Calculated properties

r2SCAN+SOC gives a neutral vacancy on the ruthenium sublattice (VRu) (site 2 of 2) in Zr2Ru3PdSi3 in Amm2 (36-atom cell, from the pure elements) (remark: doubtful: it includes the strain energy of another functional's geometry) an E_form of 1.53 eV.
PET-OMAD-S (machine-learned potential) predicts that a neutral vacancy on the platinum sublattice (VPt) in PtSTe in P2_1/m (24-atom cell, from the pure elements) has an E_form of 2.08 eV.
PBEsol gives a neutral nickel-on-antimony antisite defect (NiSb) (site 3 of 3) in MgLa2Ni3Sb4 in P-4m2 (30-atom cell, from the pure elements) an E_form of 2.01 eV.
r²SCAN gives a neutral mercury self-interstitial (Hg_i) in HgZnSe2 in P3m1 (48-atom cell, from the pure elements) an E_form of 1.29 eV.